Simulation summary

| formula | system | functional | remark | molecular adsorption energy (negative if bound) [eV] |
|---|---|---|---|---|
| pristine W(110) | (diisopropylamino)silane adsorbed on a full inhibitor layer of aniline (bound by aniline → C6H6N* + ½ H2; 2.7 per nm²), less one molecule per cell,, 1.48 nm² cell | rev-vdW-DF2//r2SCAN+rVV10 | not checked against measurements | -3.33 |
| amorphous HfO2 with 6.7 OH per nm² | (cyclopentadienyl)tris(dimethylamido)hafnium adsorbed on a full inhibitor layer of benzotriazole (bound by benzotriazole + OH* → C6H4N3* + H2O; 4.2 per nm²), 1.19 nm² cell | rev-vdW-DF2//r2SCAN+rVV10 | not checked against measurements; one patch of a glass that a learned potential made | -0.83 |
| Si(100)-(2×1), with one H on each dimer atom, carrying the product of Mo(PhEt)2 → Mo(PhEt)* + PhEt (with further changes of bonds) | H2 adsorbed, 1.18 nm² cell | ωB97M-V//r2SCAN+rVV10 | not checked against measurements; the precursor's own reaction is doubtful | -0.12 |
| amorphous SiO2 after drying, with exposed, strained Si and a free OH coverage of 1.4 per nm² | bis(cyclopentadienyl)ruthenium adsorbed, 1.45 nm² cell | r2SCAN+rVV10 | not checked against measurements; one patch of a glass that a learned potential made; the slab has a lower form | -0.85 |